| Formula | Symmetry | Case | observed | Method | Remark | Theoretical band gap [eV] |
|---|---|---|---|---|---|---|
| tetragonal Nb₂Si | I4/mcm | (101) slab, 9.8 Å thin film | - | TASK | - | 0.00 |
| tetragonal WZnO₄ | I4₁/a | - | - | r2SCAN | - | 2.35 |
| triclinic Tl₄HgS₂ | P1̄ | (100) slab, 7.8 Å thin film | - | HISS+SOC | - | 1.49 |
| tetragonal InSb | P4₂/mnm | (001) slab, 11.6 Å thin film | bulk InSb (zincblende, F-43m): band gap 0.17 eV (300 K) | PBEsol | - | 0.23 |
| SrSn2Te3 | P-3m1 | (11-20) surface, 6.8 Å film | - | PBEsol | - | 0.20 |
| hexagonal Al₃PAs₂ | P6₃mc | (101̄0) slab, 10.3 Å thin film | - | r2SCAN+D3(BJ) | - | 1.84 |
| RuCo2PtAl4 | - | (11-20) film, about 8 Å thick ({110} on the underlying cubic axes) | - | GAM | - | 0.00 |
| tetragonal IrMo | P4/mmm | - | IrMo (Pmma): band gap 0 eV (a metal, no gap) | LDA | - | 0.00 |
| cubic Al₆FeY₂ | Fm3̄m | - | - | r2SCAN | - | 0.00 |
| HfTe | - | (112̄0) slab, approximately 7 Å thick | - | optB86b-vdW | doubtful: the gap is so narrow that the bands may be crossed or inverted | 0.09 |
| orthorhombic YAsS | Pnma | (010) slab, 7.5 Å thin film | - | LDA | - | 0.43 |
| tetragonal GaPd₂MgSr | I4̄m2 | (100) slab, 6.3 Å thin film | - | HSE06 | - | 0.00 |
| trigonal ordered Sr₀.₅Ca₀.₅ZnSn | P3m1 | (112̄0) slab, 7.0 Å thin film | - | vdW-DF2 | - | 0.00 |
| monoclinic Al₁₂MoNb₂ | Cm | - | - | r2SCAN | - | 0.00 |
| GdAl | - | (110) film, about 8 Å thick | - | PBEsol+SOC | - | 0.00 |
| trigonal Sn₆Cu₃AuCo₂ | P312 | (112̄0) slab, 7.0 Å thin film | - | r2SCAN | - | 0.00 |
| Rb2NiBr4Cl2 | I4/mmm | (101) surface, 5.8 Å film | - | HSE06 | - | 1.34 |
| tetragonal RhIr₂ | P4/mmm | - | - | rev-vdW-DF2 | - | 0.00 |
| hexagonal Ti₆BSb₂ | P6̄2m | - | - | PBEsol | - | 0.00 |
| monoclinic ordered AgGaS₀.₅Se₁.₅ | C2 | - | - | GAM | - | 0.92 |
| CsTl2NbTe4 | I-42m | - | - | HISS | - | 2.47 |
| monoclinic Si | P2₁/m | (001) slab, H-terminated 15.7 Å slab | bulk Si (diamond structure, Fd-3m): band gap 1.12 eV | HISS | - | 1.17 |
| tetragonal LaBa₈ | I4/mmm | (100) slab, 19.0 Å thin film | - | HSE06 | - | 0.00 |
| trigonal ordered Ba₀.₅Sr₀.₅AgZn | P3̄m1 | (112̄0) slab, 4.6 Å thin film | - | HSE06 | - | 0.00 |